Computed values

r²SCAN+rVV10//rev-vdW-DF2 predicts that Al(dmap) adsorbed on Al/Cu-terminated θ-CuAl2(101) (dmap: 1-dimethylamino-2-propoxide) (remark: the same calculation in rev-vdW-DF2 missed its lab check) has a formation energy (against Al(s), CH4(g), H2O(g), NH3(g) and H2(g)) of 2.29 eV.
rev-vdW-DF2 predicts that SiF2I adsorbed on Si/Ti-terminated Ti5Si3(0001) (remark: this method missed its lab check; the program warned about an electronic state; some starts fell apart, so it may be short-lived) has a formation energy (against HF(g), SiH4(g), HI(g) and H2(g)) of -5.37 eV.
rev-vdW-DF2 predicts that CHC(O)CCHC adsorbed on Ir(100) (remark: this method missed its lab check) has a formation energy (against CH4(g), H2O(g) and H2(g)) of 5.00 eV.
HSE06 hybrid DFT gives substitutional B at the C site near the interface between SiO$_2$ and the polar faces of 4H-SiC (1.3 Å into the 4H-SiC from interface 1, the Si face, (0001), of 4H-SiC against SiO2, at a site bonded to 4 Si, Fermi level at the VBM of 4H-SiC, against α-rhombohedral B and graphite) (remark: one site in one model; includes a wider rearrangement of the stack; not checked against measurements) a formation energy (charge +1) of 3.32 eV.
RPBE//rev-vdW-DF2 predicts that CH$_2$* on cod-precovered Ru(0001) (1.3 cod/nm²) (1.59 nm² cell, cod: 1,5-cyclooctadiene) (remark: the same calculation in rev-vdW-DF2 missed its lab check on clean surfaces) has a formation energy (against CH4(g) and H2(g)) of 1.00 eV.
rev-vdW-DF2 predicts that HCOO adsorbed on Rh(111) precovered with 2.5 Me-amd per nm² (1.57 nm² cell, Me-amd: N,N'-dimethylacetamidinate) (remark: this method missed its lab check on clean surfaces) has a formation energy (against H2O(g), CH4(g) and H2(g)) of 1.02 eV.
HSE06 hybrid DFT predicts that V_O near the a-Al$_2$O$_3$/bixbyite-In$_2$O$_3$(001) interface (4.1 Å into the amorphous Al2O3 from interface 2, at a site bonded to 3 Al, Fermi level at the VBM of bixbyite In2O3, against O2 molecules) (remark: one site in one model; not checked against measurements) has a formation energy (charge +1) of 2.62 eV and a formation energy (charge 0) of 6.46 eV.
rev-vdW-DF2 gives PF adsorbed on Al/Ru-terminated RuAl(110) (remark: this method missed its lab check) a formation energy (against HF(g), PH3(g) and H2(g)) of -2.35 eV.